Crystal; Symmetry; Case; Functional; Remark; Result
α-Al2O3; -; Ni_Al, charge -2, spin 1/2, about C1 symmetry, nucleus: Ni with 4 O at 1.97 to 2.24 Å, part of the defect and with the most spin; HSE06; "transition-metal guests' couplings missed their lab check; much of the isotropic part may be the PAW potential's error; the orbital term is left out, and may be large"; "principal ⁶¹Ni hyperfine value (smallest in size) -101 MHz; principal ⁶¹Ni hyperfine value (middle in size) 114 MHz; principal ⁶¹Ni hyperfine value (largest in size) 209 MHz; core-polarization part of the isotropic ⁶¹Ni hyperfine coupling 87.5 MHz"
the reaction Al(CH3)2Cl* → Al(CH3)2* + Cl* on Al/Ni-terminated NiAl(110) precovered with 3.7 (Cp) per nm²; -; 1.64 nm² cell; harmonic transition-state theory on rev-vdW-DF2; "this method missed its lab check on clean surfaces' barriers; only an estimate, as no saddle converged; may be too fast, as any rise to the separated fragments isn't counted"; "log10 of the forward rate constant in s⁻¹ (200 °C) 0.5; log10 of the forward rate constant in s⁻¹ (300 °C) 2.6; log10 of the forward rate constant in s⁻¹ (400 °C) 4.1; log10 of the reaction probability per collision from the gas (300 °C, if the layer doesn't block it) -9.1"
amorphous Al2O3 with an amorphous ZrO2 overlayer; -; "Zr atom (bonded to 6 O at 2.04 to 2.24 Å; 3.6 Å from the defect's centre; 3.6 Å into the amorphous ZrO2 from the interface) at an O vacancy (charge 0; 4.2 Å into the amorphous ZrO2 from the interface) in a stack"; r2SCAN ΔSCF on HSE06 geometries; "atoms' shifts narrowly missed their lab check; one small model of the interface; includes a wider rearrangement of the stack"; core-level Zr 3d binding-energy shift (relative to the mean line inside the amorphous ZrO2 without the defect) -0.67 eV
missing O atom near the interface of SiO2 on a relaxed Si0.25Ge0.75(001) substrate; -; 0.4 Å into the Si0.25Ge0.75 from interface 2, at a site bonded to 2 Si; HISS; "one site in one model; shallow levels aren't counted"; stable charge across the gap of Si0.25Ge0.75 0.00 e
amorphous In-Zn-O with In:Zn = 1:5; -; "O atom (of a hydroxyl; neighbours Zn at 2.04 Å (which has 4 O), Zn at 2.13 Å (4 O), Zn at 2.17 Å (5 O); H at 0.975 Å; 0.97 Å from the defect) at interstitial H (charge +1; as a hydroxyl; nearest metals Zn at 2.4 Å, Zn at 2.4 Å, Zn at 2.5 Å, Zn at 2.8 Å and Zn at 2.8 Å)"; r2SCAN with half a core hole; "such values missed their lab check; a learned potential made the glass"; "shift of the onset of the O K-edge absorption (relative to the same atom without the defect) 2.16 eV; shift of the centroid of the O K-edge absorption (relative to the same atom without the defect) 1.13 eV"
tetragonal O3SrTi; I4/mcm, No. 140; Pt_Ti, charge +1, spin 1/2, about C1 symmetry, nucleus: Pt with 6 O at 1.93 to 1.99 Å, part of the defect and with the most spin; r2SCAN on HSE06 geometries; some of the distortion may be the host's own; net spin on the atom (in its Voronoi cell) 0.400 electrons
amorphous InGaZnO_x (In/Ga/Zn molar ratio 4/1/1); -; "O atom (bonded to 3 In; 3.34 Å from the defect) at interstitial H (charge -1; as H on metal; nearest metals Zn at 1.7 Å, In at 1.9 Å, In at 3.1 Å, Zn at 3.2 Å and In at 3.2 Å)"; r²SCAN; "such values missed their lab check; a learned potential made the glass; usually not the lowest form at this charge"; "quadrupole coupling C_Q of ¹⁷O 3.37 MHz; field-gradient asymmetry η 0.53"
the gas-phase dissociation VCl3(OtBu)⁺ → VCl2(OtBu) + Cl⁺; -; -; ωB97M-V//ωB97X-D3(BJ); not checked against measurements; dissociation energy at 0 K 7.48 eV
amorphous In-Zn-O with In:Zn = 5:1; -; "In atom (with a share of the trapped electrons; neighbours O at 2.11, 2.16, 2.34 and 2.53 Å; nearest metal In at 3.01 Å; 1.76 Å from the defect) at an O vacancy (charge 0; the missing O was bonded to 3 In; nearest metals In at 1.8 Å, In at 1.9 Å, In at 2.4 Å, Zn at 3.0 Å and In at 3.8 Å)"; LAK on r2SCAN geometries; "such values missed their lab check, which had only other elements; a learned potential made the glass; the sign means little, as η is near 1"; "quadrupole coupling C_Q of ¹¹⁵In -309 MHz; field-gradient asymmetry η 0.85"
bare MgO(100); -; ordered monolayer of the thiol C6H6S (R-SH → RS* + H*, R = phenyl, H* on a surface anion), 3.79 molecules per nm², 2 per cell; rev-vdW-DF2; "this kind of calculation missed its lab check; such changes were mostly too negative; protons moved, so the layer isn't quite the equation's product"; change in work function on coating (the step in the vacuum level, with no band bending) 0.75 eV
β-Si3N4(0001) surface with 6.0 NH2 and 6.0 NH groups per nm²; -; "N atom (in C2CoNO3; bonded to O and Co) of the adsorbed product of the step Co(CO)3(NO) → Co(CO)2(NO)* + CO, coverage 0.67 per nm²"; PBEsol ΔSCF on r2SCAN+rVV10 geometries; "not checked against measurements; the product may have lower forms; less sure, as electrons probably drifted into a level that the hole pulls down"; core-level N 1s binding-energy shift (relative to N bonded to O and Co in gaseous Co(CO)3(NO)) -3.26 eV
reaction IrCp(CO)* → Ir(CO)* + (Cp)* on Ir(100); -; -; harmonic transition-state theory on r2SCAN+rVV10//rev-vdW-DF2; "the same calculation in rev-vdW-DF2 missed its lab check on barriers; an adsorbate's ring lies on the surface, and has nearly left its metal"; "log10 of the forward rate constant in s⁻¹ (200 °C) 3.3; log10 of the forward rate constant in s⁻¹ (300 °C) 5.2; log10 of the forward rate constant in s⁻¹ (400 °C) 6.4"
diamond cubic Si; Fd-3m; Se on Si's site next to interstitial H, charge 0, spin 1/2, about C3v symmetry, nucleus: Si with 4 Si at 2.35 to 2.36 Å, 3.76 Å from the atom with the most spin, mean of 6 alike; HSE06; "the cell is far too small for this state; the isotropic part lacks core polarization"; "principal ²⁹Si hyperfine value (smallest in size) -19.4 MHz; principal ²⁹Si hyperfine value (middle in size) -20.4 MHz; principal ²⁹Si hyperfine value (largest in size) -22.7 MHz"
O_As near the Al2O3/As-terminated In0.5Ga0.5As(001) interface; -; 4.4 Å into the In0.5Ga0.5As from interface 1, the upper As-terminated (001) face of In0.5Ga0.5As against Al2O3, at a site bonded to 2 Ga + 2 In; HSE06; "one site in one model; this method missed its lab check"; isotropic Ga-69 hyperfine coupling of the atom with the most spin (charge state 0) 3397.6 MHz
the gas-phase dissociative ionization e⁻ + W(C2Me2)(CO)5 → W(CO)5 + MeC≡CMe⁺ + 2 e⁻; -; C2Me2: 2-butyne; ωB97M-V//ωB97X-D3(BJ); not checked against measurements; thermochemical threshold energy at 0 K 10.61 eV
dissociation of adsorbed Al(CH3)2Cl into adsorbed Al(CH3)2 and adsorbed Cl on the Al-terminated (100) surface of RuAl precovered with 5.6 Cl per nm²; -; 1.07 nm² cell; harmonic transition-state theory on RPBE//rev-vdW-DF2; "the search may have missed a lower arrangement of the layer; any barrier to entering the layer is left out; only an estimate, as no saddle converged; may be too fast, as any rise to the separated fragments isn't counted"; log10 of the reaction probability per collision from the gas (300 °C, if the layer doesn't block it) -15.8